According to DFT (PBEsol), the CaMn2Sb2(11-20) surface (No. 164) (8.3 Å thick film) (remark: not the ground state) has an average nearest-neighbor distance ⟨dNN⟩ of 2.689 Å, a slab thickness between the outermost nuclei of 6.782 Å and a minimum distance between any two atoms of 2.525 Å.

According to r2SCAN meta-GGA, the TlInF3(110) surface (No. 12) (8.4 Å thick film) has an average nearest-neighbor distance ⟨dNN⟩ of 2.192 Å, a slab thickness between the outermost nuclei of 7.449 Å and a minimum distance between any two atoms of 2.080 Å.

According to HSE06 hybrid DFT, the (110) surface of BaZrF6 (Cmme) (12.6 Å film) has an average nearest-neighbor distance ⟨dNN⟩ of 2.133 Å, a slab thickness between the outermost nuclei of 11.90 Å and a minimum distance between any two atoms of 2.008 Å.

According to r2SCAN meta-GGA, the IrGe2(110) surface (No. 225) (4.2 Å thick film) has an average nearest-neighbor distance ⟨dNN⟩ of 2.466 Å, a slab thickness between the outermost nuclei of 1.985 Å and a minimum distance between any two atoms of 2.466 Å.

At the HSE06+D3 level, a nanosheet of CdI2-type calcium iodide (4-layer stack) shows an average nearest-neighbor distance ⟨dNN⟩ of 3.146 Å, a thickness between the outermost atoms of 25.05 Å and a mean layer spacing of 7.179 Å.

According to DFT (PBEsol), the Mn2AuC(11-20) surface (No. 166) (8.6 Å thick film) has an average nearest-neighbor distance ⟨dNN⟩ of 2.102 Å, a slab thickness between the outermost nuclei of 7.073 Å and a minimum distance between any two atoms of 1.878 Å.

According to r2SCAN meta-GGA, the BaGa(11-20) surface (No. 194) (16.8 Å thick film) has an average nearest-neighbor distance ⟨dNN⟩ of 2.989 Å, a slab thickness between the outermost nuclei of 14.32 Å and a minimum distance between any two atoms of 2.559 Å.

According to r2SCAN meta-GGA, the (101) surface of MoSi2-type Au2Al (I4/mmm) (9.3 Å film) has an average nearest-neighbor distance ⟨dNN⟩ of 2.582 Å, a slab thickness between the outermost nuclei of 7.658 Å and a minimum distance between any two atoms of 2.544 Å.

At the r2SCAN meta-GGA level, the Sc2In2S(11-20) surface (No. 166) (8.7 Å thick film) shows an average nearest-neighbor distance ⟨dNN⟩ of 2.638 Å, a slab thickness between the outermost nuclei of 7.482 Å and a minimum distance between any two atoms of 2.491 Å.

At the HSE06 hybrid DFT level, the Ca2PN3(001) surface (No. 64) (16.8 Å thick film) shows an average nearest-neighbor distance ⟨dNN⟩ of 1.884 Å, a slab thickness between the outermost nuclei of 15.70 Å and a minimum distance between any two atoms of 1.592 Å.

According to HSE06 hybrid DFT, the (010) surface of NbVO5 (P21/m) (9.2 Å film) has an average nearest-neighbor distance ⟨dNN⟩ of 1.737 Å, a slab thickness between the outermost nuclei of 8.382 Å and a minimum distance between any two atoms of 1.554 Å.

At the DFT (PBEsol) level, a (100)-oriented film of RuIr2Co (thickness ≈ 8 Å, indexed as {110} in the underlying tetragonal cell, Pt substituted for the outermost Ru) (remark: doubtful) shows an average nearest-neighbor distance ⟨dNN⟩ of 2.567 Å, a thickness between the outermost atoms of 5.616 Å and a distance from a substituent to the closest unsubstituted atom of the slab of 2.652 Å.

At the r2SCAN meta-GGA level, the TaPd2Au6(001) surface (No. 12) (12.2 Å thick film) shows an average nearest-neighbor distance ⟨dNN⟩ of 2.791 Å, a slab thickness between the outermost nuclei of 10.20 Å and a minimum distance between any two atoms of 2.716 Å.

According to r2SCAN meta-GGA, the (001) surface of Nb3Ga2C (P4132) (8.8 Å film) has an average nearest-neighbor distance ⟨dNN⟩ of 2.277 Å, a slab thickness between the outermost nuclei of 7.963 Å and a minimum distance between any two atoms of 1.957 Å.

According to DFT (PBEsol), the MnRu2As(110) surface (No. 225) (8.4 Å thick film) has an average nearest-neighbor distance ⟨dNN⟩ of 2.497 Å, a slab thickness between the outermost nuclei of 6.596 Å and a minimum distance between any two atoms of 2.425 Å.

According to r2SCAN meta-GGA, the TiNbVIr(110) surface (No. 216) (13.1 Å thick film) has an average nearest-neighbor distance ⟨dNN⟩ of 2.603 Å, a slab thickness between the outermost nuclei of 11.26 Å and a minimum distance between any two atoms of 2.518 Å.